Computed values

- PdRu4Si5 (P4/mmm, #123), (1 0 1) facet, 11.4 Å film: WC workfunction 4.64 eV